HSE06 predicts that Al3Mo2Cu in P4/mmm (lattice parameters set to Ti3Mo2Cu values) (remark: doubtful: the cell isn't fully relaxed) has a calculated band gap of 0.00 eV.